1. SnAuPd₄ [#12], +0.75% uniaxial strain along [001]: SevenNet-0 (machine-learned potential) lowest optical phonon frequency at Γ (imaginary shown as negative) 65.47 1/cm
2. SbRuF₆ [#148]: r2SCAN lowest optical phonon frequency at Γ (imaginary shown as negative) 116.2 1/cm
3. Zn₃BeTe₄ [#121], +2% biaxial strain in the (001) plane, other dimensions held: r2SCAN lowest optical phonon frequency at Γ (imaginary shown as negative) 65.90 1/cm, average ε∞ 7.627, direction-averaged n(0) 2.762, optical anisotropy Δn (ne − no) -0.031
4. Al₂CuPt [#8]: SevenNet-0 (machine-learned potential) lowest optical phonon frequency at Γ (imaginary shown as negative) 95.14 1/cm
5. PbCdGeO₄ [#26]: r2SCAN lowest optical phonon frequency at Γ (imaginary shown as negative) 62.78 1/cm
6. MgZr₂ScN [#123], on the lattice of ScZr2ZnN: PET-OMat-S (machine-learned potential) lowest optical phonon frequency at Γ (imaginary shown as negative) 178.8 1/cm
7. MgGeP2O8 [C2/m], +2% uniaxial strain along [001]: PBEsol lowest optical phonon frequency at Γ (imaginary shown as negative) 126.5 1/cm, average ε∞ 3.094, direction-averaged n(0) 1.759
8. In₆N₄PAs [#156]: PET-OMAD-S (machine-learned potential) lowest optical phonon frequency at Γ (imaginary shown as negative) 32.47 1/cm
9. Co₂ZrLa [#123]: PBEsol lowest optical phonon frequency at Γ (imaginary shown as negative) 49.87 1/cm
10. CuV₃N [#221]: r2SCAN (remark: doubtful) lowest optical phonon frequency at Γ (imaginary shown as negative) 181.2 1/cm
11. BiInO3 [Pna21], +0.5% biaxial strain in the (010) plane: PET-OMat-S (machine-learned potential) lowest optical phonon frequency at Γ (imaginary shown as negative) 60.65 1/cm
12. L10 VIr [P4/mmm]: PET-MAD-S 1.6 (machine-learned potential) lowest optical phonon frequency at Γ (imaginary shown as negative) 167.9 1/cm
13. ZnTe (zinc telluride) [#216], +3% shear strain between [001] and [110]: PBEsol+U lowest optical phonon frequency at Γ (imaginary shown as negative) 179.4 1/cm
14. InS (indium(II) sulfide) [#58], -1.5% biaxial strain in the (010) plane: PBEsol (remark: doubtful: it relaxed to a cell whose proportions differ from the given one's by over 8%) lowest optical phonon frequency at Γ (imaginary shown as negative) 41.03 1/cm, average ε∞ 10.99, direction-averaged n(0) 3.315
15. TaNb3Se2 [P4mm], +3% biaxial strain in the (001) plane, other dimensions held: HSE06+D3(BJ) lowest optical phonon frequency at Γ (imaginary shown as negative) 57.52 1/cm
16. Au₄PtBa [#65], at 4 GPa: PBEsol lowest optical phonon frequency at Γ (imaginary shown as negative) 52.37 1/cm